[WC] auricupride (Cu₃Au), (111) surface, 4.3 Å thick film (remark: doubtful: the k-mesh, or the interpolation on it, may be too coarse): electronic DOS in a window of about ±0.2 eV centered on the Fermi energy = 0.309 states/eV per atom
[r2SCAN] C11b WSi₂ (001), 7.9 Å thick film: electronic DOS in a window of about ±0.2 eV centered on the Fermi energy = 0.487 states/eV per atom
[PBE] CoSi₂, film with its surfaces parallel to the (111) planes, roughly 12 angstroms thick: electronic DOS in a window of about ±0.2 eV centered on the Fermi energy = 0.519 states/eV per atom
[LDA] SnSi₂ (Imma) (remark: doubtful): electronic DOS in a window of about ±0.2 eV centered on the Fermi energy = 0.134 states/eV per atom
[PBE] TiHfCN (112̄0) (R3m), 7.9 Å thick film: electronic DOS in a window of about ±0.2 eV centered on the Fermi energy = 0.291 states/eV per atom
[PBE] ordered Hf₀.₅Zr₀.₅N (110) (P4/mmm), 11.4 Å thick film: electronic DOS in a window of about ±0.2 eV centered on the Fermi energy = 0.326 states/eV per atom
[LDA] orthorhombic CrAs (100), 11.2 Å thick film (remark: doubtful: the cells may differ in a second way, such as a distortion that only some of them made, so their differences needn't come from the stated change): electronic DOS in a window of about ±0.2 eV centered on the Fermi energy = 0.950 states/eV per atom, spin polarization near the Fermi level = 18.44 %, largest local magnetic moment (spin contribution) = 2.737 Bohr magnetons
[LDA] NbMo₅ (010) (Cmmm), 20.0 Å thick film: electronic DOS in a window of about ±0.2 eV centered on the Fermi energy = 0.655 states/eV per atom
[PBEsol] CaFe₂P₂ (I4/mmm): electronic DOS in a window of about ±0.2 eV centered on the Fermi energy = 0.410 states/eV per atom
[PBEsol] FePd (101̄0) (P6₃/mmc), 4.6 Å thick film: electronic DOS in a window of about ±0.2 eV centered on the Fermi energy = 0.820 states/eV per atom, spin polarization near the Fermi level = -61.17 %, largest local magnetic moment (spin contribution) = 2.880 Bohr magnetons
[LDA] SbTaSe₄ (Cm), ultrathin sheet, 2-layer slab: electronic DOS in a window of about ±0.2 eV centered on the Fermi energy = 0.307 states/eV per atom
[PBEsol] Pt₃Hg (111) (Pm3̄m), 4.6 Å thick film: electronic DOS in a window of about ±0.2 eV centered on the Fermi energy = 1.297 states/eV per atom
[r2SCAN] PdSe₂ (010) (Pa3̄), 12.5 Å thick film: electronic DOS in a window of about ±0.2 eV centered on the Fermi energy = 0.421 states/eV per atom
[PBEsol] CoPd (R-3m), (10-10) surface, 3.8 Å film: electronic DOS in a window of about ±0.2 eV centered on the Fermi energy = 1.421 states/eV per atom, spin polarization near the Fermi level = -78.45 %, largest local magnetic moment (spin contribution) = 2.111 Bohr magnetons
[optB88-vdW] Cs₂ZrPAs (Immm): electronic DOS in a window of about ±0.2 eV centered on the Fermi energy = 1.161 states/eV per atom
[PBE] WCu (110) (P4/mmm), 11.2 Å thick film: electronic DOS in a window of about ±0.2 eV centered on the Fermi energy = 0.842 states/eV per atom